[PBEsol] wurtzite MgO, +2.25% biaxial strain in the (0001) plane (remark: doubtful: it relaxed to a cell whose proportions differ from the given one's by over 8%): total energy per atom referenced to zero strain = -26.54 meV/atom, direction-averaged in-plane stress σip (positive for tension) = -10.97 GPa
[SevenNet-0 (machine-learned potential)] HfSiC2 [P63mc], +1% biaxial strain in the (10-10) plane: total energy per atom referenced to zero strain = 2.297 meV/atom, direction-averaged in-plane stress σip (positive for tension) = 2.865 GPa
[PBEsol+D3(BJ)] cubic NaLiSiH6 [F-43m], -0.5% uniaxial strain along [111]: total energy per atom referenced to zero strain = 0.101 meV/atom, longitudinal stress in uniaxial tension (+) or compression (−) = -0.297 GPa
[PET-OMAD-S (machine-learned potential)] rhombohedral YAl3O6 [R3], +0.8% uniaxial strain along [0001]: total energy per atom referenced to zero strain = 0.569 meV/atom, longitudinal stress in uniaxial tension (+) or compression (−) = 2.108 GPa